AM05 run on Na4SiCN4 (C2/m) (remark: doubtful: it includes the strain energy of another functional's geometry) finished: alloy formation enthalpy from the C2/m parent compounds Na2CN2 and Na2SiN2 = 25.99 meV atom⁻¹